Calculated properties

According to r2SCAN on HSE06 geometries, a defect pair of a substitutional Zn impurity and a Cr interstitial defect in diamond cubic Si (#227) (charge 0, spin 2, about Cs symmetry, nucleus: Si with 3 Si at 2.34 to 2.36 Å, 1 Zn at 2.53 Å and 1 Cr at 2.61 Å, 2.61 Å from the atom with the most spin, mean of 2 alike) (remark: the isotropic part lacks core polarization) has an isotropic hyperfine constant a(²⁹Si) of 18.4 MHz and an anisotropic ²⁹Si hyperfine constant b (A∥ = a + 2b) of 2.74 MHz.